| Crystal | Space group | Theory | rms atomic displacement of yttrium per Cartesian direction at 298 K [Å] | rms atomic displacement of tungsten per Cartesian direction at 298 K [Å] | rms atomic displacement of oxygen per Cartesian direction at 298 K [Å] |
|---|---|---|---|---|---|
| Y2WO6 | P2/c | r²SCAN | 0.065 | 0.054 | 0.077 |